Simulation summary

At the Tersoff (force field) level, Ge3Si7 [Cm] ((100)-plane biaxial strain: +2%) shows an energy difference ΔE with respect to the unstrained lattice of 9.404 meV atom⁻¹ and an average in-plane normal stress (+ tensile, − compressive) of 3.540 GPa.

At the PBE level, Hf4N5Nb [I4/mmm] ((100)-plane biaxial strain: +1.2%) shows an energy difference ΔE with respect to the unstrained lattice of 4.950 meV atom⁻¹ and an average in-plane normal stress (+ tensile, − compressive) of 5.872 GPa.